DFT results

Crystal, Symmetry, Case, Theory, ⟨δ⟩ relative to Ir metal [mm/s]
La₂RhIr₃Si₄, "P4̄m2, #115", 193Ir Mössbauer spectrum, DFT-r2SCAN, 0.87